We ran hybrid DFT (HSE06) on the (100) surface of CaZn2Al2 [I4/mmm] (6.1 Å film) and found that its electronic density of states near the Fermi level (within about 0.2 eV) is 0.497 states/eV per atom.
We ran r2SCAN+SOC on Cs2BiF6 [P-3m1] (remark: doubtful: the average over energy may be far from the value at the Fermi level itself, and can even change the other way) and found that its electronic density of states near the Fermi level (within about 0.2 eV) is 0.572 states/eV per atom.
We ran DFT-PBEsol on the (10-10) surface of LuCuIn [P-62m] (6.3 Å film) and found that its electronic density of states near the Fermi level (within about 0.2 eV) is 0.879 states/eV per atom.
We ran HISS on tetragonal InAu₂Sb [No. 123] and found that its electronic density of states near the Fermi level (within about 0.2 eV) is 0.331 states/eV per atom and its Fermi-surface average of v_F is 12.39 10⁵ m/s.
We ran r2SCAN+SOC on a (110)-oriented surface of cubic TiPdZn₂ [No. 216] (4.3 Å thick) (remark: doubtful) and found that its electronic density of states near the Fermi level (within about 0.2 eV) is 0.844 states/eV per atom.
We ran HSE12s on tetragonal Ti₂Ru₃Ga [No. 123] and found that its electronic density of states near the Fermi level (within about 0.2 eV) is 0.343 states/eV per atom.
We ran vdW-DF on a (100)-oriented surface of orthorhombic NbRuAu [No. 63] (7.6 Å thick) and found that its electronic density of states near the Fermi level (within about 0.2 eV) is 0.910 states/eV per atom.
When a slab model of the (110) surface of Ti₂NbRu₃ (~9 Å thick ({110} of the parent cubic lattice), outermost Ru replaced by Al) is calculated with DFT-PBEsol, the electronic density of states near the Fermi level (within about 0.2 eV) is 0.604 states/eV per atom.